DFT results

r2SCAN+D3(BJ) gives ordered LiCl0.5Br0.5 in No. 115 (0.5 GPa) a static k value of 4.

BLYP gives SnBa2SbO6 in No. 225 a density of states N(E) averaged over approximately EF ± 0.2 eV of 0.085 states/eV per atom.

DFT-r2SCAN gives Ni4Cu3 in R3 a magnetization M of 0.3 μ_B/atom.

DFT-r2SCAN gives Zr2HfCa3N6 in No. 12 a volume of 13 Å3/atom.

PET-MAD-S 1.6+D3(BJ) (machine-learned potential) predicts that LaFClI in R3m (-1.5% biaxial strain in the (0001) plane) has an E(ε) − E(0) of 5.041 meV per atom and a mean in-plane stress σ∥ (positive = tensile) of -2.030 GPa.

PET-OMAD-S (machine-learned potential) gives HfGeSi2O8 in No. 71 (remark: without LO-TO splitting) a highest Γ-point phonon frequency of 907 cm-1.

r2SCAN+SOC gives Al2Mn in No. 123 a magnetization M of 0.6 μ_B/atom.

DFT-r2SCAN predicts that Ag2Pd4La in No. 139 has a phonon-limited in-plane resistivity ρab at 300 K of 19.19 uOhm cm, a phonon-limited resistivity along the c axis at 300 K of 21.83 uOhm cm, an EPC constant λ of 0.312 and an electronic mean free path at T = 300 K of 10.59 nm.